{"formula": "ordered Hf₀.₂₅Ti₀.₇₅O₂", "sg": "C222, no. 21", "xc": "the study of doping limits (r2SCAN, against HSE06's band edges)", "E_pin(p-type) − E_VBM [eV]": 1.82, "n-type pinning energy below the CBM [eV]": -0.74}
{"formula": "WTaN₂", "sg": "P6̄m2, no. 187", "xc": "r2SCAN", "heat of formation [eV/atom]": -0.72}
{"formula": "Ga₄ZnCo₂Ge", "sg": "Cmm2, no. 35", "case": "(111) face, spin-unpolarized", "xc": "r2SCAN+rVV10", "remark": "perhaps lowered by a distortion", "surface energy [J/m^2]": 1.33}
{"formula": "Tm3Fe5O12", "sg": "Ia-3d", "experiment": "density 6.95 g/cm³ (garnet, X-ray density)", "xc": "r2SCAN+U+rVV10", "ρ [g/cm3]": 7.08, "signed distance to the hull of all other phases (positive above) [meV/atom]": 17}
{"formula": "NbSn₄O₆", "sg": "P2₁2₁2, no. 18", "xc": "HSE06", "calculated VBM–CBM gap [eV]": 1.81}
{"formula": "W₂N", "sg": "P6₃/mmc, no. 194", "xc": "r2SCAN", "elongation of the equilibrium crystal shape": 1, "flatness of the crystal's equilibrium form": 1.15, "dominant facet family's share of the equilibrium crystal shape (ECS) area [%]": 25, "Wulff-shape surface energy Σγ_hkl A_hkl/ΣA_hkl [J/m^2]": 2.97, "E_f of a 5 nm nanoparticle [eV/atom]": 0.038, "equilibrium morphology sphericity": 0.94}
{"formula": "Mo₂LaSbO₉", "sg": "C2/c, no. 15", "xc": "r2SCAN", "net magnetic moment μ [Bohr magnetons per atom]": 0.00}
{"formula": "Ca2Ru2O7", "sg": "Fd-3m", "xc": "r2SCAN+U", "shear modulus μ [GPa]": 97, "tensile modulus [GPa]": 243}
{"formula": "LaPtCu4", "sg": "F-43m", "xc": "r2SCAN", "ρ [g/cm3]": 10.66, "signed distance to the hull of all other phases (positive above) [meV/atom]": 111, "cohesion energy [eV/atom]": 4.51, "D(EF) [per eV per atom]": 0.60}
{"formula": "ScYO₃", "sg": "Ibca, no. 73", "xc": "HSE06", "heat of formation [eV/atom]": -3.69}
{"formula": "Al₄NiSc₂Ge₂", "sg": "I4/mmm, no. 139", "xc": "RPA on RPBE's orbitals, for r2SCAN's lowest face", "γ_RPA [J/m^2]": 1.28}
{"formula": "Zn₂MgAs₂", "sg": "P3̄m1, no. 164", "case": "H interstitial (Hᵢ)", "xc": "r2SCAN, against HSE06's band edges", "donor transition level below the conduction band minimum [eV]": 0.02, "energy of the defect's acceptor level (E_VBM = 0) [eV]": 0.66, "ionization energy of the deepest defect level, measured from the nearer band edge [eV]": 0.02, "ΔE_form(H_i, q = +1) at the VBM [eV]": 1.46}
{"formula": "Mg₂NBr", "sg": "Pna2₁, no. 33", "case": "Cu at the Mg position (Cu_Mg)", "xc": "the study of a defect (r2SCAN, against HSE06's band edges)", "defect formation energy E_f (EF at midgap, most favorable chemical potentials) [eV]": 2.08}
{"formula": "CuBi₃Cs₁₂O₁₁", "sg": "P1, no. 1", "xc": "r2SCAN+rVV10", "net magnetic moment μ [Bohr magnetons per atom]": 0.00}
{"formula": "MgSbF₅", "sg": "P4/n, no. 85", "xc": "r2SCAN", "net magnetic moment μ [Bohr magnetons per atom]": 0.00}
{"formula": "Ta₇Sn₃O₂₀", "sg": "C2/c, no. 15", "xc": "PBEsol", "calculated VBM–CBM gap [eV]": 0.00}
{"formula": "NdKTeSe", "sg": "R3m, no. 160", "xc": "HSE06", "remark": "4f levels left out", "calculated VBM–CBM gap [eV]": 2.02}
{"formula": "HfS₃", "sg": "P2₁/m, no. 11", "xc": "DD-RSH-CAM with spin-orbit coupling", "calculated DD-RSH-CAM minimum direct gap minus fundamental gap [eV]": 0.04}
{"formula": "Zr₇Hf₂Mg₃Li₁₂N₁₈", "sg": "Cm, no. 8", "xc": "r2SCAN", "bulk modulus B0 [GPa]": 149}
{"formula": "Sn₂YGe", "sg": "Cmcm, no. 63", "xc": "r2SCAN", "ρ [g/cm3]": 6.73, "signed distance to the hull of all other phases (positive above) [meV/atom]": 30, "cohesion energy [eV/atom]": 4.11, "D(EF) [per eV per atom]": 0.33}
{"formula": "Sn₂CaSr₂O₇", "sg": "Cmc2₁, no. 36", "xc": "r2SCAN+rVV10", "shear modulus μ [GPa]": 67, "tensile modulus [GPa]": 173}
{"formula": "CuMgO₄H₄", "sg": "P2₁/c, no. 14", "case": "(101) face", "xc": "r2SCAN+U+rVV10", "remark": "perhaps lowered by a distortion", "surface energy [J/m^2]": 0.57}
{"formula": "Ti₄GaGe₃Te₄", "sg": "P4̄2m, no. 111", "xc": "r2SCAN", "ρ [g/cm3]": 6.36, "cohesion energy [eV/atom]": 4.13, "D(EF) [per eV per atom]": 0.323}
{"formula": "Pd3Cu3Zn2Al4", "sg": "P-3m1", "case": "(01-14) surface", "xc": "r2SCAN", "WF [eV]": 4.80}